Simulation summary

At the r2SCAN+rVV10 with HSE06 band edges level, Li (110)/La2Zr2O7 (110) (remark: this method failed a lab check: a barrier's change between two metals on one substrate) shows a Schottky barrier Φn of 0.976 eV and a Schottky barrier Φp of 4.57 eV.
According to HSE06 with r2SCAN's spin-orbit shift, SrFI on MoS2 has a computed band gap of MoS2 of 2.07 eV and a computed band gap of SrFI of 5.42 eV.
According to r2SCAN+rVV10, KZnF3 (100) covered by TiN (100), coincidence cell 2 has a smallest cross-interface atomic separation of 1.95 Å and an interface dipole potential step ΔV of -0.370 eV.
According to r2SCAN+rVV10 with HSE06 band edges, a Sn (100) coating on Sr-terminated SrSnO3 (010) (orthorhombic perovskite type) has a Schottky barrier Φn of 0.252 eV.
At the r2SCAN+rVV10 level, Ni3Sn4 (001) covered by Pt (100) shows a work of separation of 4.24 J m-2, a smallest cross-interface atomic separation of 2.62 Å and a contact potential difference (CPD) of 1.37 eV.
At the r2SCAN+rVV10 level, YScO3 (100) covered by CaF2 (110) shows a work of separation of 1.25 J m-2, a smallest cross-interface atomic separation of 2.24 Å and an interface dipole potential step ΔV of -1.47 eV.
According to r2SCAN+rVV10, Pm-3m LaAlO3(110) on Cmcm TlI(010) has a work of separation of 0.554 J m-2, a smallest cross-interface atomic separation of 2.58 Å and an interface dipole potential step ΔV of 0.179 eV.
According to r2SCAN+rVV10, LaNi2 (110) covered by NdCd (110) has a work of separation of 2.44 J m-2, a smallest cross-interface atomic separation of 2.65 Å and a contact potential difference (CPD) of 0.373 eV.
According to r2SCAN+rVV10, ThOTe (001) covered by PtCoO2 (01-12) (remark: this method failed a lab check: work of separation) has a work of separation of 0.508 J m-2.
At the r2SCAN+rVV10 level, KBr (100) covered by ScPtSb (100), coincidence cell 2 shows a work of separation of 0.619 J m-2, a smallest cross-interface atomic separation of 3.12 Å and an interface dipole potential step ΔV of 2.29 eV.
According to DFT-r2SCAN, Nb4O5 [P42/nmc] has a modulus of rigidity of 127 GPa and an E-modulus of 325 GPa.
At the r2SCAN+rVV10 level, Fm-3m TiN(100) on Cmcm TlI(001) (remark: this method failed a lab check: work of separation) shows a work of separation of 0.488 J m-2.